Computed values

[HSE06 hybrid DFT] alpha-Al2O3 (space group R-3c), Ge on Al's site next to Hf on Al's site, in its lowest form at each charge (remark: the supercell may bias an open shell's anisotropy; a charge isn't stable at this strain; not checked against measurements): ΔE_form (-2% biaxial strain, (001) plane, q = -1, EF at VBM) = 1551 meV
[HSE06 hybrid DFT] wurtzite AlN (space group P63mc), S on N's site next to interstitial N, in its lowest form at each charge (remark: it may have changed its form; not checked against measurements): E_form(ε_biax = -2%) − E_form(ε_biax = 0), (001) plane, q = 0 = 600 meV